| Crystal | Space group | Functional | Result |
|---|---|---|---|
| Li₂SrSiTe₄ | I4̄2m | r²SCAN+rVV10 | highest vibration at Γ, without the longitudinal shift 359 cm⁻¹; frequency of the strongest infrared line 324 cm⁻¹; share of the strongest infrared line in the strength of all 50 %; strength of the strongest infrared line 1078 km/mol per formula unit; strength per volume of all the infrared lines 9.09 km/mol per Å³ |
| RaPdN2 | P2/m | DFT-r2SCAN | highest vibration at Γ, without the longitudinal shift 1379 cm⁻¹ |
| LaMg2Pd | Cmcm | DFT-r2SCAN | highest vibration at Γ, without the longitudinal shift 246 cm⁻¹; lowest optical vibration 68 cm⁻¹; frequency of La in step with its own copies 88 cm⁻¹ |
| Lu(OH)3 | P63/m | DFT-r2SCAN | highest vibration at Γ, without the longitudinal shift 3796 cm⁻¹; frequency of the strongest infrared line 179 cm⁻¹; share of the strongest infrared line in the strength of all 41 %; strength of the strongest infrared line 1235 km/mol per formula unit; strength per volume of all the infrared lines 52.60 km/mol per Å³ |